Calculated properties

r²SCAN molecular dynamics run on F-terminated Si(100)-(2×1) (one F per dimer atom), one impact of a neutral 15 eV Ar atom, incident along the normal, aimed at a point 0.1 Å from the middle of the widest gap between the top atoms, on a line that passes 1.89 Å from Si 1.2 Å below the top and 0.15 Å from Si 2.5 Å below the top, slab at 0 K, depths below the host's highest atom, negative above it (remark: one trajectory, not a mean) finished: net potential-energy increase ΔEp after 518.6 fs = 8.28 eV